{"formula": "thallium hexafluoroarsenate", "sg": "R3̄, No. 148", "xc": "HSE", "theoretical VBM–CBM gap [eV]": 6.51}
{"formula": "Ag₂AuPt(010) surface", "sg": "C2/m, No. 12", "case": "5.6 Å film", "xc": "HSE", "theoretical VBM–CBM gap [eV]": 0.00}